Within GGA-PBEsol, YMgAl₄ in F4̄3m, #216 is found to have a heat of formation of -0.25 eV atom⁻¹.